First-principles data

When one Sb atom on free-standing monolayer 1H-MoSe2 with a vacancy of one Mo and three of its Se neighbours (cut from the upper face) (where it lands from below) is calculated with r2SCAN+rVV10, the Bader partial charge of antimony is 0.37 e, the Sb magnetic moment (Hirshfeld) is 0.08 μ_B, the net magnetic moment (spin) is 1 μ_B, the shortest Sb-Mo distance is 2.71 angstrom and the shortest Sb-Se distance is 2.76 angstrom.
When an extra Sb atom in fluorosilicate glass (SiOF) with 7% F (in charge state 0, mean value across supercells) is calculated with r²SCAN (remark: the glass is a bond-switching model), the Bader charge of Sb at the start of migration is 0.12 e, the total magnetisation at the starting point of the migration path is 3 μ_B, the minimum Sb–neighbour separation at the beginning of the migration path is 3.21 angstrom and the host strain energy at the start of the migration path is 0.05 eV.
When the Sb-Zn pair (Sb<sub>Sn</sub>–Zn<sub>Sn</sub>) in rutile tin dioxide (#136) (charge -1, atom: Sb with 6 O at 1.94 to 2.04 Å, part of the defect) is calculated with r²SCAN, the ground-state Bader charge of Sb is 3.06 e.
We ran r²SCAN on Sb solute atom at an C lattice site, coherent TB on (111), in carbon (#227) (charge state +1) and found that its Q<sub>Bader</sub>(Sb), site nearest the fault plane is 2.05 e, its d<sub>min</sub>(Sb–X) at the site nearest the fault plane, X = any neighboring atom is 1.874 angstrom, its Bader charge on Sb in the bulk-like region far from the fault is 2.07 e and its shortest interatomic distance to Sb at a site far from the fault is 1.872 angstrom.
When cleavage through a sheet of Sb on Cu sites in the (111) plane of Cu (Fm-3m) (4.52 Sb per nm² or 1 per 4 primitive cells of the plane, neutral cell, cut between atomic planes 2.06 Å apart, with Sb in the crystal before cleaving) is calculated with r²SCAN, the partial charge on antimony from Bader analysis is 0.15 e, the minimum Sb-Cu distance is 2.527 angstrom and the dilation normal to the plane of the sheet is 0.29 angstrom.
When one excess Sb atom in organosilicate low-k dielectric (SiCOH) with 1/4 of bridges as CH<sub>2</sub> (charge state -1, averaged over the lowest-energy site in each cell) is calculated with r²SCAN (remark: the glass is a bond-switching model), the Bader partial charge of antimony is 0.06 e and the net magnetic moment (spin) is 0 μ_B.